According to r2SCAN+rVV10, Cl-covered Si(100) at 3.4 Cl atoms/nm², starting from the clean p(2×2) buckled-dimer surface (1.18 nm² cell) (remark: from a provisional projection) has a mean Cl-Si ICOHP for added Cl bonded to 1 Si of -7.13 eV and an ICOBI-derived mean bond order of Cl–Si bonds formed by added Cl having 1 Si in the first coordination shell of 0.90. At the r2SCAN+rVV10 level, initially bare β-Si3N4(10-10), after replacing 3.0 N per nm² by 3 Cl each (1.32 nm² cell) (remark: a rebuilt layer, which a real surface needn't reach; from a provisional projection; this coverage is unstable against its neighbours, or a lower structure was missed) shows a mean Cl-Si ICOHP for added Cl bonded to 1 Si of -7.97 eV and an ICOBI-derived mean bond order of Cl–Si bonds formed by added Cl having 1 Si in the first coordination shell of 0.91. According to r2SCAN+rVV10, 4H-SiC(0001), with one OH on each top Si atom, after replacing 6.1 OH per nm² by Cl (0.98 nm² cell) (remark: from a provisional projection; on the hexagonally stacked one of this polytype's two terraces; the starting surface has a lower form) has a mean Cl-Si ICOHP for added Cl bonded to 1 Si of -7.62 eV and an ICOBI-derived mean bond order of Cl–Si bonds formed by added Cl having 1 Si in the first coordination shell of 0.89. According to r2SCAN+rVV10, an initially pristine α-quartz SiO2(0001) siloxane surface in which 3.5 oxygen atoms per nm² have each been exchanged for 2 Cl (1.44 nm² cell) (remark: a rebuilt layer, which a real surface needn't reach; from a provisional projection) has a mean Cl-Si ICOHP for added Cl bonded to 1 Si of -8.27 eV and an ICOBI-derived mean bond order of Cl–Si bonds formed by added Cl having 1 Si in the first coordination shell of 0.91. At the r2SCAN+rVV10 level, Si0.5Ge0.5(100)-(2×1) bearing one H on each dimer atom, following adsorption of 1.6 HCl per square nanometre (1.23 nm² cell) (remark: a rebuilt layer, which a real surface needn't reach; from a provisional projection; one random arrangement of the alloy) shows a mean Cl-Si ICOHP for added Cl bonded to 1 Si of -6.98 eV and an ICOBI-derived mean bond order of Cl–Si bonds formed by added Cl having 1 Si in the first coordination shell of 0.88.